Computed values

BaSrAg4 (Immm, No. 71) / r2SCAN / atomic volume 28 Å^3/atom
Sc2CH2 (P-3m1, No. 164), -0.5% (0001) biaxial strain / r²SCAN+rVV10 / atomic volume 11 Å^3/atom
Hf2Zr3Rh (R-3m) / PBEsol / atomic volume 21 Å^3/atom
Pd5SnGe (P4/mmm, No. 123) / optB88-vdW / atomic volume 17 Å^3/atom
Hg3ZnTe4 (Amm2, No. 38), under 4 GPa / Stillinger-Weber (force field) / atomic volume 30 Å^3/atom
sodium diselenide (P6_3/mmc, No. 194) / OFR2 / atomic volume 24 Å^3/atom
Ga2InNSb2 (Cm) / r2SCAN / atomic volume 23 Å^3/atom
In3BN2P2 (P-4m2, No. 115) / r2SCAN / atomic volume 17 Å^3/atom